Calculated properties

Bi4Sb2Te9 (Cm), two-dimensional (2D) nanosheet, layer count 1 / PBE+D3(BJ) / mean nearest-neighbour distance 3.053 Å / distance between the outermost atomic planes 7.577 Å / a-axis lattice constant 4.310 Å / b 22.43 Å
TaMoN2 (P-3m1), C_N, dopant: C, 25% / r²SCAN / density of states within about 0.4 eV of the Fermi energy 0.311 states/eV per atom
Ge5Sn (P2/m), neutral Ge vacancy (site 1 of 5), 24-atom cell / GGA-PBEsol / mean outward NN displacement Δr around the defect -0.468 Å / largest displacement magnitude among host-lattice atoms 1.792 Å
LiCuO (I4/mmm), (110) surface, 6.0 Å film / RPBE (remark: doubtful: it includes the strain energy of another functional's geometry) / surface energy σ 0.32 J m-2
SrAgCuSi (R3m), (11-20) facet, 8.4 Å thick film / LDA / surface energy σ 1.04 J m-2
ordered In0.5Ga0.5Se (P-6m2), Si_Ga, 1-in-8 replacement / PBE+D3(BJ) / a-axis lattice constant 3.915 Å / lattice constant c 16.11 Å / average distance from the dopant site to its 4 nearest neighbors 2.399 Å / relative change in mean atomic volume 0.039 %
AgAl3 (Cmmm), In substituting for Al (next to 4 Ag and 8 Al), 1 in 24 / BLYP (remark: doubtful: it includes the strain energy of another functional's geometry) / ΔE_sub 0.72 eV
MgMnN2 (I-42d), (110) facet, 9.6 Å thick film / GGA-PBEsol (remark: doubtful) / mean nearest-neighbour distance 1.816 Å / film thickness measured between the outermost atomic centers 8.323 Å / shortest interatomic distance 1.645 Å
Sr2Mg3InAg2 (I4mm) / GGA-PBEsol / E_form -0.14 eV atom⁻¹
Hf3ZrO8 (P1) / MACE-MPA-0 (machine-learned potential) / G_VRH 100.4 GPa / polycrystalline Young's modulus (Hill) 258.6 GPa / maximum phonon frequency at Γ (simulation cell) 693.6 cm⁻¹ / ΔH_mix relative to HfO2 (Pca21) and ZrO2 (Pca21) 1.616 meV atom⁻¹ / Poisson's ratio (Hill) 0.287 / speed of sound (longitudinal, polycrystalline) 6.060 km s⁻¹
SnPtS4 (P2/m), sheet, 1 layer / LDA / cleavage energy E_cl 0.32 J m-2
t-Te, Sb_Te, 1-in-27 replacement / MACE-MPA-0 (machine-learned potential) (remark: doubtful) / ΔE_sub -0.32 eV
SnGe3S2Se2 (Pm), neutral Sn vacancy, 32-atom cell / r²SCAN+rVV10 / calculated widest DOS gap near the Fermi level E_F 0.918 eV / calculated energy of the lowest unoccupied state relative to the highest occupied state 0.000 eV
GdScFe4 (F-43m), neutral Gd-on-Sc antisite, 24-atom cell / GGA-PBEsol (remark: not the ground state) / density of states within about 0.4 eV of the Fermi energy 1.076 states/eV per atom / degree of spin polarisation around E_F -22.02 % / total spin moment per cell 57.7 μ_B / maximum site-projected spin moment 6.647 μ_B
SnSiGeO6 (P1) / rigid-ion Morse (force field) / polycrystalline transverse sound velocity 1.905 km s⁻¹ / Debye characteristic temperature from elastic data 245.7 K
MgGeO3 (C2/m) / GGA-PBE / E_form -2.03 eV atom⁻¹; vs measured: MgGeO3 (phase not stated): formation enthalpy -1208.3 kJ/mol (298 K)